In3Se (indium selenide) in R-3m | r2SCAN+rVV10 | Wulff shape elongation: 1 | particle flatness (Wulff model): 1.06 | mean specific surface energy of the Wulff polyhedron: 0.45 J/m2 | formation energy of a 5 nm nanoparticle: -0.183 eV/atom | sphericity (Wulff construction): 0.94
Pb2HfO4 (lead hafnium oxide) in I4/mmm | r2SCAN | Wulff shape elongation: 1 | particle flatness (Wulff model): 3.79 | relative area of the most exposed facet family in the Wulff construction: 60 % | formation energy of a 5 nm nanoparticle: -2.207 eV/atom